Task: estimate the GGA-PBEsol result for Ta-site Mo impurity at the edge dislocation (b = 1/2⟨111⟩) in Ta (Im-3m, No. 229) (dislocation with b = 1/2⟨111⟩ lying along ⟨112⟩ in the (110) slip plane, defect–image distance 8.0 Å along the line).
Answer: distance from Mo to its nearest atom (at the core) 2.65 Å, Löwdin charge of Mo (at the core) 0.09 e, distance of its best site from the core's centre 3.1 Å and excess Voronoi volume of its best site in the clean core -3.8 %

Q: What does r²SCAN give for interstitial Mo in amorphous GeSe (charge state +2, averaged over the lowest-energy site in each cell) (remark: this method missed its lab check; a learned potential made the glass)?
A: The distance from Mo to its nearest atom is 2.46 Å.

Task: estimate the r²SCAN result for Mo on Si's site at the 30° Shockley partial in Si (Fd-3m) (Burgers vector 1/6⟨112⟩, line along ⟨110⟩, glide plane (111), core structure: glide set, with its core atoms paired along the line, one defect per 15.4 Å of line).
Answer: distance from Mo to its nearest atom (at the core, charge 0) 2.38 Å, Löwdin charge of Mo (at the core, charge 0) 0.23 e, Hirshfeld moment of Mo (at the core, charge 0) 0.06 μB, distance of its best site from the core's centre (charge 0) 1.5 Å and excess Voronoi volume of its best site in the clean core (charge 0) 1.1 %